Calculated properties

formula	space group	theory	electron effective mass [m_e]
Ba2ZrTiO6	Fm-3m	r2SCAN	0.66